Calculations on K2WF7 in #1 (element: K) with r2SCAN+U yield a magnitude of ΔV per incorporated K atom of 1.5 Å³, an average K insertion potential of 3.18 V and an interstitial potassium storage capacity of 62 mAh/g.